DFT results

[BEEF-vdW] 2H-WS2 (space group P63/mmc), +1.12% shear strain between [11-20] and [0001]: strain energy per atom = 0.049 meV per atom, shear component of the stress tensor = 0.063 GPa
[GGA-PBEsol] Ca2FeCo3Si2P2 (space group C2, No. 5), ε_biax = +2.4% in the (001) plane: V/N = 14.5 A^3/atom
[rMS-RPBEl] YZr3N4 (space group Cmmm) (remark: doubtful: it includes the strain energy of another functional's geometry): heat of formation = -1.63 eV per atom
[r2SCAN+D4] beryllium zinc sulfide (BeZn2S3) (space group P3m1, No. 156), at p = 1 GPa: V/N = 17.5 A^3/atom
[GGA-PBEsol] calcium gold oxide (CaAuO2) (space group C2/m, No. 12): heat of formation = -1.60 eV per atom
[r²SCAN] intermetallic PdGa3 (space group Cmcm, No. 63): DOS near EF (about ±0.2 eV) = 0.332 states/eV per atom
[WC] intermetallic Ru2CoAl3 (space group P4/mmm, No. 123): V/N = 12.7 A^3/atom
[HSEsol] intermetallic NbRh3Ga2 (space group P4/mmm, No. 123), fixed VRh3Ga2 cell: wavenumber of the lowest-lying optical phonon at the Brillouin zone centre (negative if imaginary) = 112.3 cm-1